[HSE06 ΔSCF on r²SCAN+rVV10 geometries] Si(111) surface with each outermost Si atom capped by one H atom, surface Si atom (bonded to 3 Si, and to S of the adsorbate; level with the adsorbate-free surface's top heavy atom) beside reacted atomic S (turned into SH (with H from the slab, on Si)), coverage 0.87 per nm² (remark: its lab check passed, but had no case like this; other products may be lower): core-level Si 2p3/2 binding energy (from the vacuum level of the adsorbate-free surface, calibrated to one measured line) = 104.62 eV, core-level Si 2p3/2 binding-energy shift (relative to the substrate's own line) = 0.56 eV